Rb2KNaCu2As2 (Pm, no. 6)
functional: DFT (PBEsol)
calculated bandgap energy: 0.88 eV

Ga$_{2}$GeSe (I$\bar{4}$2d, #122)
functional: mBEEF
calculated bandgap energy: 0.69 eV

PtTaSe$_{3}$Te (Cm, #8), 2D slab, 3 layers thick
functional: rev-vdW-DF2
calculated bandgap energy: 0.00 eV

NiAs-type MgTe (P6$_{3}$/mmc, #194), (11$\bar{2}$0) slab, 12.5 Å thick
functional: hybrid DFT (HSE06)
calculated bandgap energy: 2.38 eV
observed: bulk MgTe (phase not stated): band gap 3.49 eV